We ran GGA-PBEsol on the band of the symmetric Mo-O stretch of O bonded to In and Mo (one mode per cell) at the reacting site after the step O-H* + MoO2Cl2 → O-MoO2Cl* + HCl on hydroxylated (111) facet of bixbyite-structured In2O3 with 3.4 bridged OH groups/nm² (cell covering 1.8 square nanometres) (remark: the product may have lower forms) and found that its bond length averaged over the stretching bonds is 1.731 Å.

We ran GGA-PBEsol on the band of the Si-O stretch of OH bonded to Si (the 3rd highest in wavenumber of 3 such; one mode per cell) at the reacting site before the step O-H* + O-SiMe2(NMe2)* → (O)2SiMe2* + HNMe2 (earlier: SiMe2(NMe2)2 binds at O-H and loses NMe2 as HNMe2) on a-SiO2 surface at a coverage of 4.1 OH/nm² (cell covering 1.5 square nanometres) (remark: one small patch, and a learned potential made the glass) and found that its bond length averaged over the stretching bonds is 1.643 Å.

When the band of the O-H stretch of hydrogen-bonded OH bonded to two Hf (the 3rd highest in wavenumber of 3 such; one mode per cell) at the reacting site before the step O-H* + (O)2HfCl2* → (O)3HfCl* + HCl (earlier: HfCl4 binds at O-H and loses Cl as HCl, then the grafted group loses Cl as HCl to another O-H; one surface proton had also moved) on hydroxylated monoclinic HfO2(001) slab carrying 7.6 bridging OH groups per square nanometer (cell covering 1.1 square nanometres) is calculated with GGA-PBEsol, the bond length averaged over the stretching bonds is 1.034 Å.

We ran rev-vdW-DF2 on the band of the O-H stretch of hydrogen-bonded OH bonded to two Al and Ru (the lower in wavenumber of 2 such; one mode per cell) at the reacting site after the step O-H* + RuCp2 → O-Ru(C5H5)* + CpH on hydroxylated α-Al2O3(0001), with 15.3 bridging OH per nm² (1.4 nm² cell) (remark: the product may have lower forms) and found that its bond length averaged over the stretching bonds is 0.991 Å.

We ran GGA-PBEsol on the band of the antisymmetric C-H stretch of CH3 bonded to Al (2 modes per cell) at the reacting site after the step AlMe2(OiPr) → AlMe(OiPr)* + Me* on Mo(110) (clean) (cell covering 1.1 square nanometres) (remark: the product may have lower forms) and found that its bond length averaged over the stretching bonds is 1.104 Å.

When the band of the antisymmetric C-H stretch of CH3 bonded to C (6 modes per cell) at the reacting site before the step O-H* + O-SiH2(NHtBu)* → (O)2SiH2* + tBuNH2 (earlier: SiH2(NHtBu)2 binds at O-H and loses NHtBu as tBuNH2) on a-InGaZnO4 surface at a coverage of 6.9 OH/nm² (cell covering 1.2 square nanometres) is calculated with rev-vdW-DF2 (remark: one small patch, and a learned potential made the glass), the bond length averaged over the stretching bonds is 1.103 Å.

When the band of the antisymmetric Cu-O stretch of O bonded to three Cu (2 modes per cell) at the reacting site after the step MoO2Cl2 → MoOCl2* + O* on Cu(111) (clean) (cell covering 0.9 square nanometres) is calculated with GGA-PBEsol (remark: the product may have lower forms), the bond length averaged over the stretching bonds is 1.870 Å.

When the band of the symmetric C-H stretch of CH3 bonded to N (2 modes per cell) at the reacting site after the step SiMe3(NMe2) → SiMe3* + NMe2* on bare GaAs(110) surface with no adsorbates (cell covering 1.4 square nanometres) is calculated with GGA-PBEsol (remark: the product may have lower forms), the bond length averaged over the stretching bonds is 1.114 Å.